Formula, Space group, Case, expt., Theory, Remark, Calculated widest gap near the Fermi level [eV], Calculated gap between filled and empty levels [eV]
rhombohedral Zn₃S₂Se, R3, -, -, PBEsol, -, 1.728, 1.728
I-AuBr, I41/amd, "Cd substituting for Au, 25% Cd", -, rev-vdW-DF2, -, 0.208, 0.000
tetragonal ordered LiCl₀.₈Br₀.₂, I4/mmm, "neutral lithium vacancy defect (next to 6 Cl), 50-atom host supercell", -, PBEsol, -, 5.979, 0.000
antifluorite Mg2Ge, Fm-3m, "Sn substituting for Ge, 1 in 16", "undoped Mg2Ge (CaF2 type, Fm-3m): band gap 0.57 eV (indirect, optical)", HSE06, -, 0.519, 0.519
Ge5Si11, Pm, -, -, LDA, -, 0.366, 0.366
trigonal scandium aluminum oxide ScAl₃O₆, P3̄m1, "neutral scandium vacancy defect, 40-atom host supercell", -, PBEsol, -, 4.003, 0.000
monoclinic Sc₂Ga₂SiO₈, C2/m, "neutral oxygen vacancy defect (next to 3 Ga and 1 Sc), 39-atom host supercell", -, HSE06, -, 3.811, 3.811
rhombohedral LiF₂H, R3̄m, "cadmium substitutional on lithium, 1/16 substitution", -, revPBE, -, 4.889, 0.532
Hf3ZrS5Se3, Cm, "Sc substituting for Hf (next to 4 S and 2 Se), 1 in 6", -, LDA, -, 0.234, 0.000
hexagonal ordered W₀.₂₅Mo₀.₇₅S₂, P6̄m2, -, -, GFN1-xTB (tight binding), doubtful: it relaxed to a cell whose proportions differ from the given one's by over 8%, 0.676, 0.676
monoclinic SnGeSi₂C₄, Pm, "neutral germanium-on-tin antisite, 32-atom host supercell", -, PBE, -, 1.137, 1.137
trigonal magnesium zinc oxide Mg₂ZnO₃, P3̄m1, "neutral magnesium vacancy defect (site 1 of 2), 48-atom host supercell", -, PBE+D3, "doubtful: the moment doesn't fit the electron count, so bands are partly filled on this k-mesh", 3.022, 0.000